Task: estimate the DFT (PBEsol) result for a (110) slab of B4CO4 (thickness ≈ 12 Å, indices referred to the ordered cell, Se substituted for the outermost O).
Answer: electron affinity χ 3.90 eV

Q: What does PBEsol+DMFT give for a neutral Mn-on-Ni antisite (site 2 of 5) in MnNi14As (space group P4/mmm) (32-atom cell)?
A: The largest screened d-shell local moment in the paramagnetic phase is 3.547 Bohr magnetons and the max. instantaneous d moment is 3.703 Bohr magnetons.

Q: What does DFT (r2SCAN) give for a v_Hf⁰ center (site 3 of 6) in ZrHf6CN6 (space group R3m) (42-atom host supercell)?
A: The mean density of states in a window of roughly ±0.4 eV centred on E_F is 0.230 states/eV per atom.

Q: What does SOGGA give for Sn2Cu2Pd(11-20) (space group P-6m2) (4.4 Å thick film)?
A: The mean density of states in a window of roughly ±0.2 eV centred on E_F is 0.408 states/eV per atom.

Q: What does PET-MAD-S 1.6 (machine-learned potential) give for Cu12Pt3Rh (space group P4/mmm)?
A: The incompressibility is 166 GPa.

Q: What does DFT (PBEsol) give for anticotunnite lithia(010) (7.7 Å thick film)?
A: The electron affinity χ is 1.23 eV.

Task: estimate the DFT (PBEsol) result for HfSc2B6 (space group P6/mmm).
Answer: C33 427.7 GPa, C44 226.2 GPa, VRH Poisson's ratio 0.117, longitudinal wave velocity of the polycrystalline aggregate 9.126 km/s, transverse acoustic velocity v_T in polycrystalline form 6.012 km/s and Θ_D (elastic) 916.5 K

Task: estimate the HSE06@PBE result for alpha-cesium perrhenate(001) (14.7 Å thick film).
Answer: electron affinity χ 2.67 eV

Task: estimate the DFT (r2SCAN) result for a v_N⁰ center (next to 1 Cr, 1 Ti and 4 Zr) in CrTi2Zr2N5 (space group I4/mmm) (50-atom host supercell).
Answer: avg. 1NN radial relaxation around the defect (+ outward, − inward) 0.027 angstrom and maximum host-atom displacement 0.064 angstrom

Q: What does hybrid DFT (HSE06) give for a S_Te center (site 2 of 2) in Nb2Te (space group C2/m) (sublattice concentration 1/12)?
A: The mean density of states in a window of roughly ±0.4 eV centred on E_F is 0.454 states/eV per atom.

Task: estimate the SG4 result for Nb3ZrC2N2 (space group P4/mmm) (remark: doubtful: it includes the strain energy of another functional's geometry).
Answer: formation energy -1.05 eV per atom

Q: What does DFT (r2SCAN) give for AlGa3BAs5(010) (space group Cm) (5.8 Å thick film)?
A: The surface energy σ is 0.78 J m-2.

Task: estimate the SOGGA result for a Re_Mo center in AlMo2TiC2 (space group P6_3/mmc) (sublattice concentration 1/16) (remark: doubtful: it includes the strain energy of another functional's geometry).
Answer: energy of substitution 0.50 eV

Task: estimate the DFT (r2SCAN) result for wurtzite aluminium phosphide(11-20) (space group P6_3mc) (3.9 Å thick film).
Answer: VBM depth below vacuum 6.21 eV

Task: estimate the r2SCAN+rVV10 result for Zn2CdSe2Te (space group P3m1).
Answer: electron effective mass m* 0.11 m_0

Task: estimate the PET-OMAD-S (machine-learned potential) result for a C_Ge center in Ti9HfGe6 (space group P312) (sublattice concentration 1/12).
Answer: energy of substitution 1.93 eV

Task: estimate the DFT (r2SCAN) result for Zn3Mg3S5Se (space group Cm).
Answer: volume per atom 21.6 Å³/atom

Q: What does DFT (PBEsol) give for PdLaSi (space group P6_3/mmc) (remark: without LO-TO splitting)?
A: The highest phonon wavenumber at q = 0 (without LO–TO splitting) is 311 1/cm.

Q: What does DFT (PBEsol) give for InGeI3(110) (space group Cmcm) (4.1 Å thick film) (remark: doubtful: the cell's symmetry or starting geometry may have kept it from a lower structure)?
A: The VBM depth below vacuum is 5.70 eV.

Task: estimate the DFT (PBEsol) result for a neutral Cu interstitial in SrPtCuAs2 (space group P4/nmm) (30-atom cell, from the pure elements).
Answer: defect formation enthalpy ΔH_f 1.80 eV

Task: estimate the hybrid DFT (HSE06) result for Ag7ZnPt (space group Imm2).
Answer: computed energy gap 0.00 eV

Q: What does PET-MAD-S 1.6 (machine-learned potential) give for SnGaBa2As(010) (space group P2_1/m) (4.6 Å thick film)?
A: The surface energy σ is 0.57 J m-2.

Task: estimate the DFT (PBEsol) result for the (10-11) surface of CoPt4 (space group R-3m) (9.4 Å film).
Answer: workfunction 5.49 eV

Task: estimate the DFT (r2SCAN) result for a neutral Cl vacancy in Cs2TlMnCl6 (space group Fm-3m) (40-atom cell, from the pure elements).
Answer: defect formation enthalpy ΔH_f 1.11 eV